Computed values

[DFT-r2SCAN] Gd3Si2 (P4/mbm) (remark: without LO-TO splitting): top zone-centre optical mode = 337 cm⁻¹
[N12] MnGe4Te5 (I4) (remark: not the ground state; without LO-TO splitting): top zone-centre optical mode = 139 cm⁻¹
[DFT-PBEsol] Rh7Ag (Fm-3m) (remark: without LO-TO splitting): top zone-centre optical mode = 259 cm⁻¹
[DFT-r2SCAN] TiCo2Sn (P4/mmm), (001) biaxial strain, ε = -1% (remark: without LO-TO splitting): top zone-centre optical mode = 310 cm⁻¹
[EAM (force field)] Co3PtCu (R3m) (remark: without LO-TO splitting): top zone-centre optical mode = 288 cm⁻¹
[HSE06+D3] CFN (I4mm) (remark: without LO-TO splitting): top zone-centre optical mode = 2452 cm⁻¹
[Stillinger-Weber (force field)] ordered Hg0.2Cd0.8S0.4Te0.6 (R3m) (remark: without LO-TO splitting): top zone-centre optical mode = 343 cm⁻¹
[PET-OMat-S (machine-learned potential)] Cr5Co (Cmmm) (remark: without LO-TO splitting): top zone-centre optical mode = 309 cm⁻¹
[BEEF-vdW] RuCu2Al3 (P-3m1) (remark: without LO-TO splitting): top zone-centre optical mode = 316 cm⁻¹
[MACE-MPA-0 (machine-learned potential)] rock salt NpAs (remark: without LO-TO splitting): top zone-centre optical mode = 171 cm⁻¹
[AM05] BaPb3S4 (P4/mmm) (remark: without LO-TO splitting): top zone-centre optical mode = 235 cm⁻¹
[DFT-r2SCAN] Ni4Cu3 (I4/mmm) (remark: doubtful; without LO-TO splitting): top zone-centre optical mode = 269 cm⁻¹